First-principles data

## cleavage of fluorine from surface-bound AlFI, with AlI and F both staying adsorbed, on Ni2Al3(10-11) terminated by aluminum
harmonic transition-state theory on RPBE//rev-vdW-DF2 results
log10 of the forward rate constant in s⁻¹ (200 °C): 9.1
log10 of the forward rate constant in s⁻¹ (300 °C): 9.6
log10 of the forward rate constant in s⁻¹ (400 °C): 10.0
log10 of the backward rate constant in s⁻¹ (300 °C, per site at unit coverages): 6.1

## ferroelectric orthorhombic hafnium oxide, Ta–Y defect pair (Ta_Hf–Y_Hf), charge -1, spin 1/2, about C1 symmetry, nucleus: O with 3 Hf at 2.13 to 2.25 Å and 1 Ta at 2.14 Å, 2.14 Å from the atom with the most spin
DD-PBE0 on HSE06 geometries results
remark: the electron may be partly the host's own
isotropic ¹⁷O hyperfine coupling a: 1.18 MHz
axial ¹⁷O hyperfine coupling b (A∥ = a + 2b): -3.50 MHz
net spin on the atom (in its Voronoi cell): 0.040 electrons

## Cu(111) (clean surface), C atom (in C11H10Co2O5; bonded to O and Co, and to Cu of the surface; C-O 1.16 Å, C-Co 1.76 Å, C-surface Cu 2.19 Å; one of 2 alike) of the adsorbed product of the step CCTBA → CO* + C11H10Co2O5* (CCTBA dissociates at its Co-C bond), 1.14 nm⁻² coverage
r²SCAN ΔSCF on r²SCAN+rVV10 geometries results
remark: its lab check passed, but had no case like this; the product may have lower forms
core-level C 1s binding energy (from the Fermi level, calibrated to one measured line): 285.93 eV

## SiHCl2 on the Ni-precovered (7.8 atoms nm⁻²), Ni/Si-terminated NiSi(111) surface, 1.16 nm² surface supercell
RPBE//rev-vdW-DF2 results
remark: the same calculation in rev-vdW-DF2 missed its lab check on clean surfaces; an adsorbed state may be short-lived
formation energy (against HCl(g), SiH4(g) and H2(g)): -2.47 eV
change in adsorption energy from the clean surface (positive if weaker): -0.58 eV

## W(CH3) adsorbed on (112)-oriented, Si-terminated tetragonal WSi2 after predeposition of 14.5 Si atoms per nm², 1.24 nm² surface supercell
rev-vdW-DF2 results
remark: the surface itself rearranges; the search may have missed a lower arrangement of the layer
shortest bond from adsorbate W to surface Si: 2.44 Å
shortest bond from adsorbate W to surface W: 3.36 Å
W-C bond length within the adsorbate: 2.16 Å
longest C-H bond length within the adsorbate: 1.11 Å

## amorphous gallium zinc oxide with an atomic Ga:Zn ratio of 5:1, Ga atom (bonded to 5 O; 2.90 Å from the defect) at interstitial H (charge -1; as a hydroxyl; nearest metals Ga at 2.4 Å, Ga at 2.5 Å, Zn at 2.8 Å, Ga at 2.9 Å and Ga at 3.0 Å)
LAK on r²SCAN geometries results
remark: such values missed their lab check; a learned potential made the glass; metals trap two of the electrons; includes a lasting rearrangement of the glass
quadrupole coupling C_Q of ⁷¹Ga: 23.1 MHz

## H-terminated Ge(100)-(2×1) (one H per dimer atom), etch step (*Ge)2(*GeH)Ge(OH) + H2O(g) → (*Ge)(*GeH)Ge(OH)2 + *GeH (H2O breaking the Ge-Ge back bond), 1.28 nm² supercell
r²SCAN+rVV10 results
remark: this method missed its lab check on barriers
activation barrier (from the adsorbed state): 1.66 eV
transition-state energy (relative to the separated reactants): 1.15 eV
reverse barrier: 0.75 eV

## ferroelectric o-phase (Pca21) HfO2 (001) layer between two grounded W (110) contacts, 10 cation layers thick, bcc W strained to match the film, single domain with abrupt interfaces, polarization relative to cubic fluorite
r²SCAN+rVV10 results
remark: not checked against measurements
out-of-plane zero-field polarization of the structure in the film's middle (counted from cubic fluorite): 57.7 μC/cm²
electric displacement field in the film's middle: 58.7 μC/cm²
out-of-plane strain in the film's middle (relative to the bulk at the same in-plane lattice): -0.1 %
mean out-of-plane polar cation-anion offset in the bulk: 0.29 Å